Task: estimate the r2SCAN result for orthorhombic Sc2CuGa3 (Pmm2).
Answer: bulk elastic modulus 96 GPa

Task: estimate the HSE06 result for tetragonal KLa5Te8 (I-4).
Answer: total magnetic moment per atom 0.00 μ_B/atom

Task: estimate the r2SCAN result for a monoclinic Sr3La4O9(22-1) slab (Cc).
Answer: surface energy per unit area 0.87 J/m2

Task: estimate the phonons alone in r2SCAN, at 300 K result for B2 PdBe (Pm-3m).
Answer: electronic mean free path ℓ at T = 300 K calculated with r²SCAN 11.8 nm

Task: estimate the r2SCAN result for CrP2O7 (P21).
Answer: formation enthalpy -2.26 eV atom⁻¹

Task: estimate the HSE06 result for Au2SbS2 (C2/m).
Answer: calculated E_g^dir 1.78 eV

Task: estimate the r2SCAN result for tetragonal Y3Mg2Os (P4/mmm).
Answer: total magnetic moment per atom 0.00 μ_B/atom

Task: estimate the r2SCAN result for the (10-1) surface of Ba5Bi2O2 (Cc) (remark: perhaps lowered by a distortion).
Answer: surface energy per unit area 0.50 J/m2